DFT results

## Li3SrGaTe4 (space group P-43m)
PBE results
a-axis length: 6.604 Å

## rubidium copper titanium nitride (RbCuTiN2) (space group No. 115)
PBEsol results
a-axis length: 3.565 Å
unit cell dimension c: 6.423 Å
density: 4.575 g/cc
mean nearest-neighbour distance: 2.188 Å
average distance between N and its 4 nearest neighbours: 2.011 Å

## InAlPSb (space group P3m1), Si substituting for P, 1 in 9
PBE results
a-axis length: 4.227 Å
unit cell dimension c: 7.204 Å
⟨d⟩ from the doped site to its 4 NNs: 2.532 Å
lattice volume change on a per-atom basis: -0.276 %

## scandium gallium aluminum nitride (ScGa3Al2N6) (space group No. 8), C substitutional on N (C_N) (next to 2 Ga and 2 Sc), x_C = 5.56%
r2SCAN results
a-axis length: 11.77 Å
unit-cell parameter b: 3.203 Å
unit cell dimension c: 7.655 Å
⟨d⟩ from the doped site to its 4 NNs: 2.031 Å
lattice volume change on a per-atom basis: 0.680 %

## tungsten silicide (WSi2), film with its surfaces parallel to the (110) planes, around 11 Å in thickness
PBEsol results
a-axis length: 4.531 Å
unit-cell parameter b: 7.820 Å
mean nearest-neighbour distance: 2.536 Å
z_max − z_min of the atomic positions: 9.143 Å

## β-Ga2Se3 (space group Cc), Ge substituting for Ga (site 2 of 2), 1 in 12
PBE results
a-axis length: 6.829 Å
unit-cell parameter b: 12.04 Å
unit cell dimension c: 6.832 Å
⟨d⟩ from the doped site to its 4 NNs: 2.578 Å
lattice volume change on a per-atom basis: 0.985 %

## Ge3Si2C (space group No. 156), Bi substitutional on Ge (Bi_Ge) (next to 3 Ge and 1 Si), 1/12 substitution
PBEsol results
a-axis length: 3.748 Å
unit cell dimension c: 9.318 Å
⟨d⟩ from the doped site to its 4 NNs: 2.621 Å
lattice volume change on a per-atom basis: 3.243 %

## Hf5Zr intermetallic (space group No. 187), Sc substitutional on Hf (Sc_Hf) (site 2 of 3), 1/20 substitution
PBEsol results
a-axis length: 3.166 Å
unit cell dimension c: 15.06 Å
⟨d⟩ from the doped site to its 12 NNs: 3.143 Å
lattice volume change on a per-atom basis: 0.140 %